formula; symmetry; system; theory; remark; result
Sr5Bi2O2; P4/mmm; Cl-for-O substitution, site fraction 1/8; hybrid DFT (HSE06); doubtful: it includes the strain energy of another functional's geometry; substitution energy 2.10 eV
HfTi3C2N2; P4mm; (110) surface, 4.4 Å film; DFT (PBEsol); -; work function 3.08 eV
Li4SnSiS6; P1; -; DFT (r2SCAN); doubtful; hole mass (harmonic mean over directions) 1.865 m_e
NbMo2Se6; -; 2D slab; HSE06+SOC; -; ionization potential 5.74 eV
Ca6AgGa5; Cmmm; neutral Ca self-interstitial, cell size N_atoms = 36; EV93; -; density of states within about 0.4 eV of the Fermi level 0.501 states/eV per atom
BaPd2SnSb; P-1; Sr-for-Ba substitution, site fraction 1/6; vdW-DF3-opt1; -; density of states within about 0.4 eV of the Fermi level 0.507 states/eV per atom
Nb2WSi2; P4/mbm; -; r2SCAN+SOC; -; formation energy -0.52 eV per atom
AlSiP3 (001); Pnma; thickness t = 12.1 Å; DFT (r2SCAN); -; surface energy 0.75 J/m²